Calculations on defect complex V_In + 3 H near the heterointerface of an amorphous HfO₂ film on amorphous In₃GaZn₂O₈ (3.2 Å from interface 1 on the amorphous In₃GaZn₂O₈ side) with DFT (r2SCAN) (remark: one site in one model; shallow levels aren't counted) yield a stable charge across the gap of amorphous In3GaZn2O8 of 0.00 e.
Calculations on Al on In's site with added H near the interface of amorphous Al2O3 on amorphous In3GaZn2O8 (2.3 Å into the amorphous In3GaZn2O8 from interface 1) with HISS (remark: one site in one model; shallow levels aren't counted) yield a stable charge across the gap of amorphous In3GaZn2O8 of 1 e.